Calculated properties

| Crystal | Space group | System | Functional | Remark | Result |
|---|---|---|---|---|---|
| AlGeP | P3m1 | - | PBEsol on HSE06 bands+SOC | - | electron mobility (directional average, 300 K) 326.3 cm2/V·s; basal-plane electron mobility at room temperature 299.9 cm2/V·s; c-axis electron mobility μ_n (300 K) 379.1 cm2/V·s; one-third of the trace of the hole mobility tensor at room temperature 499.8 cm2/V·s; basal-plane hole mobility at room temperature 736.1 cm2/V·s; 300 K hole mobility along the crystallographic c axis 27.06 cm2/V·s |
| CsTiO6Cl | P312 | - | r²SCAN | doubtful | orientationally averaged effective hole mass (harmonic average) 3.093 m0 |
| ScAg2InO4 | P-3m1 | - | r²SCAN | doubtful | orientationally averaged effective hole mass (harmonic average) 0.778 m0 |
| Sr2TeI2 | P-3m1 | (0001) in-plane biaxial strain of -1% | HSE06+D3 | without LO-TO splitting | top zone-centre optical mode 155 cm⁻¹ |
| L12 Fe3Ga | Pm-3m | (001) in-plane biaxial strain of +1% | LAK | - | total magnetic moment per atom 1.96 μ_B/atom |
| lanthanum chromium cobalt oxide La2CrCoO6 | R-3 | - | HSE03 | - | electron band mass 1.58 m0 |
| PNO | Cc | - | r²SCAN | without LO-TO splitting | top zone-centre optical mode 1320 cm⁻¹ |
| K2NiF4-type dibarium stannate | - | - | evGW0@r²SCAN | - | theoretical band gap 4.81 eV |
| Sn2Ge3S2Te3 | Cm | - | PBEsol | - | transverse elastic wave velocity in the polycrystal 1.983 km s⁻¹; Debye temperature derived from elastic moduli 223.9 K |
| Co-Pd-Pt compound Co2PdPt | P4/mmm | - | r²SCAN | - | cell length a 2.684 angstrom; c 3.704 angstrom; mass density 13.05 g/cc; ⟨d_NN⟩ 2.652 angstrom; avg. distance from Pt to its 12 NNs 2.663 angstrom; avg. distance from Pd to its 12 NNs 2.663 angstrom |
| calcium platinum nitride CaPtN | P4_2/mmc | (110) in-plane biaxial strain of +4.5% | r²SCAN+SOC | - | mean atomic volume 17.5 A^3/atom |
| B2NAs | P-4m2 | at 2.5 GPa | PET-MAD-S 1.6 (machine-learned potential) | - | mean atomic volume 9.5 A^3/atom |
| sodium gold sulfide NaAuS2 | C2/m | - | B1WC | - | theoretical band gap 0.89 eV |
| Sn7STe6 | R-3m | - | PBEsol | - | K_0 48 GPa |
| RbLi2SbBr6 | R-3 | (0001) in-plane biaxial strain of +1.6% | vdW-DF-cx | - | E(ε) − E(0) 1.872 meV per atom; mean biaxial stress (tension positive) 0.558 GPa |
| Ba2AlSbO6 | Fm-3m | - | HSE06 | doubtful | orientationally averaged effective hole mass (harmonic average) 0.962 m0 |